Computed values

Q: What does derived from perturbation theory for the dielectric response (r2SCAN) give for Mg(ClO2)2 (space group P-1, No. 2)?
A: The birefringence in the layer plane is 0.244.